DFT results

- amorphous InGaZnO₄ generated with a cooling rate of 3 K/ps, Zn atom (bonded to 4 O at 1.91 to 2.03 Å), melt-quench model no. 4, without defects: r2SCAN with semicore states (remark: such values missed their lab check; a learned potential made the glass) ⁶⁷Zn quadrupole coupling constant (C_Q) -23.5 MHz